| crystal | case | method | remark | result |
|---|---|---|---|---|
| SiO2(101) (α-cristobalite) with a surface hydroxyl density of 4.9 nm⁻² in the form of single silanols | etch step (*O)SiF3 + HF(g) + HF(g) → *OH + HF(g) + SiF4(g) (HF breaking the last Si-O back bond, with a second HF as the proton's relay; once the site has reacted with 2 HF), A = 1.63 nm² per surface cell | r2SCAN+rVV10 | not checked against measurements | co-adsorption energy of both molecules before reaction (negative if bound) -1.36 eV; reaction energy (from the separated reactants to the separated products) -0.11 eV; reaction energy (from the separated reactants to the separated products, at the best site found) -0.20 eV; reaction energy (from the separated reactants to the adsorbed products, before desorption) -1.06 eV; desorption energy of both gaseous products 0.95 eV |
| a-Al2O3 (7.2 OH/nm²) | surface Al atom (bonded to 3 O, and to O of the adsorbate; 1.5 Å below the adsorbate-free surface's top heavy atom) beside intact adsorbed Ti(OiPr)4, coverage = 0.45/nm2 | HSE06 ΔSCF on r2SCAN+rVV10 geometries | its lab check passed, but had no case like this; one small patch, and a learned potential made the glass; the surface is metastable, as it has a lower form; its calibration, in a metal, may not carry over; a bond of the surface opens | core-level Al 2p3/2 binding energy (from the vacuum level of the adsorbate-free surface, calibrated to one measured line) 79.57 eV |